Computed values

When Ir2 La1 Zr2 (I4/mmm, tetragonal) (P = 3 GPa) is calculated with hybrid DFT (HSE06), the DOS near EF (about ±0.2 eV) is 0.608 states/eV per atom. We ran PBEsol+U on strontium hexafluorogermanate (R-3m, rhombohedral) and found that its lowest zone-centre optic mode frequency (negative when imaginary) is -27.55 cm⁻¹, its mean electronic dielectric constant ε∞ is 2.346, its orientationally averaged refractive index in the long-wavelength limit is 1.532 and its birefringence n∥ − n⊥ relative to the optic axis is 0.035. When Al1 In1 P2 (P-4m2, tetragonal) (P = 1 GPa) is calculated with r2SCAN+D3(BJ), the theoretical band-gap energy is 1.7 eV. When Al0.5In0.5P (alloy, F-43m) is measured, the smallest direct gap is 2.61 eV (film, 6e+17 carriers per cm³, p-type cladding layer in laser structure, photoreflectance). We ran DFT (r2SCAN) on LaTiSiGe2 (I-4m2) and found that its c-axis resistivity scaling figure of merit (ρ0λ) is 32.62 10⁻¹⁶ Ω m². We ran DFT (r2SCAN) on In2 La1 Ni1 Si1 (Imm2, orthorhombic) (with the lattice vectors of LaPdIn2Si) and found that its lowest zone-centre optic mode frequency (negative when imaginary) is -38.15 cm⁻¹. We ran mBEEF on MgMnTeO6 (P312) (remark: not the ground state) and found that its volume per atom is 11 Å3/atom. We ran r2SCAN+D3(BJ) on 3R-MoSSe (R3m) (+0.75% biaxial strain in the (0001) plane) and found that its a-axis lattice constant is 3.261 Å, its unit-cell parameter c is 18.83 Å, its ρ is 5.943 g/cm^3, its mean NN distance is 2.451 Å, its shortest Se nearest-neighbour distance is 2.526 Å and its longest Se bond length in the first coordination shell is 2.526 Å. When Be1 Ga2 N4 Si1 (I-42m, tetragonal) is calculated with DFT (r2SCAN), the ρ is 4.902 g/cm^3, the mean NN distance is 1.810 Å, the a-axis lattice constant is 4.282 Å, the unit-cell parameter c is 8.594 Å and the average Ga-site bond length (4 nearest neighbors) is 1.928 Å. When Ga2 In2 P1 Sb3 (P3m1, trigonal) (-0.8% strain applied along the [0001] axis) is calculated with DFT (r2SCAN), the a-axis lattice constant is 4.368 Å, the unit-cell parameter c is 14.35 Å, the ρ is 5.360 g/cm^3, the mean NN distance is 2.646 Å, the shortest In nearest-neighbour distance is 2.553 Å and the longest In bond length in the first coordination shell is 2.791 Å. We ran PBEsol+DMFT on S3 Se1 Sn1 V1 (P3m1, trigonal) and found that its highest long-lived on-site d-electron moment in the paramagnetic (PM) phase is 1.014 μB, its highest instantaneous on-site magnetic moment of the d electrons is 1.984 μB and its effective mass enhancement is 1.958. When TaV2 Laves phase (Fd-3m, cubic) (ε_biax = -1.6% in the (111) plane) is calculated with HISS (remark: without LO-TO splitting), the ω_max(Γ) is 319 cm⁻¹. We ran DFT (PBEsol) on BaPb2S3 (P-3m1) and found that its compression modulus is 55 GPa. We ran DD-r2SCANH on Al1 Cl6 Cs2 Li1 (Fm-3m, cubic) (ε_biax = +0.75% in the (111) plane) and found that its theoretical band-gap energy is 7.3 eV. When W3MoC4 (Pmm2) is calculated with PET-OMat-S (machine-learned potential), the isotropic shear modulus μ (Hill approximation) is 254.9 GPa, the Young's modulus (Voigt–Reuss–Hill average) is 621.2 GPa, the Poisson's ratio (Voigt–Reuss–Hill average) is 0.219, the longitudinal wave velocity of the polycrystalline aggregate is 7.187 km/s, the transverse acoustic velocity vT in polycrystalline form is 4.313 km/s and the Debye characteristic temperature from elastic data is 647.9 K. When Cd1 F6 Si1 (R-3, rhombohedral) is calculated with DFT (PBEsol), the ΔEf is -2.8 eV atom⁻¹. We ran hybrid DFT (HSE06) on Ba2CuAuO4 (P4/mmm) (-3% biaxial strain in the (100) plane) (remark: doubtful: the cells may be in different spin or electronic states, so their differences needn't come from the stated change) and found that its lowest zone-centre optic mode frequency (negative when imaginary) is 76.14 cm⁻¹.